PBEsol predicts that PbSiGe2 (P3m1) has an average volume per atom of 26.1 Å^3/atom.